DFT results

PBEsol gives orthorhombic Ti4SiN2 (Cmcm) a calculated density of 4.96 g/cm³, an energy above the convex hull of competing phases of 49 meV/atom and a total DOS at the Fermi energy of 0.51 per eV per atom.

r²SCAN gives Zr6P2N (C2/m) a calculated density of 6.43 g/cm³, an energy above the convex hull of competing phases of 27 meV/atom, an atomisation energy per atom of 6.33 eV/atom and a total DOS at the Fermi energy of 0.54 per eV per atom.

r²SCAN predicts that Ti10Ga3As3 (P-62m) has a calculated density of 5.92 g/cm³, an energy above the convex hull of competing phases of 2 meV/atom, an atomisation energy per atom of 4.76 eV/atom and a total DOS at the Fermi energy of 0.55 per eV per atom.

r²SCAN predicts that orthorhombic InYBa2Se5 (Cmc2_1) has a calculated density of 5.30 g/cm³, an energy above the convex hull of competing phases of -4 meV/atom and an atomisation energy per atom of 4.51 eV/atom.

r²SCAN gives rhombohedral Nb3ZrC4 (R-3m) a calculated density of 7.44 g/cm³, an energy above the convex hull of competing phases of 9 meV/atom, an atomisation energy per atom of 7.66 eV/atom and a total DOS at the Fermi energy of 0.34 per eV per atom.

r²SCAN gives hexagonal HfCe3Sb5 (P6_3/mcm) a calculated density of 8.02 g/cm³, an energy above the convex hull of competing phases of -22 meV/atom, an atomisation energy per atom of 4.57 eV/atom and a total DOS at the Fermi energy of 0.55 per eV per atom.

r²SCAN gives silinaite (NaLiSi2O5·2H2O) a calculated density of 2.26 g/cm³, an energy above the convex hull of competing phases of -3 meV/atom and an atomisation energy per atom of 4.84 eV/atom. In experiments on it, the density is 2.24 g/cm³ (silinaite).

r²SCAN+U gives MnTeO4 (P2/c) a calculated density of 5.77 g/cm³.

r²SCAN predicts that orthorhombic In2PbO5 (Cmcm) has a calculated density of 7.17 g/cm³, an energy above the convex hull of competing phases of 43 meV/atom and an atomisation energy per atom of 4.18 eV/atom.

r²SCAN+rVV10 gives tetragonal AlHg2CuS4 (I-4) a calculated density of 5.98 g/cm³, an energy above the convex hull of competing phases of 18 meV/atom and an atomisation energy per atom of 3.30 eV/atom.

r²SCAN predicts that Pd3Ge (I4/mcm) has a calculated density of 10.93 g/cm³, an energy above the convex hull of competing phases of 21 meV/atom, an atomisation energy per atom of 4.46 eV/atom and a total DOS at the Fermi energy of 0.15 per eV per atom.

r²SCAN predicts that monoclinic MoTmO4 (C2/c) has a calculated density of 7.76 g/cm³ and an energy above the convex hull of competing phases of 12 meV/atom.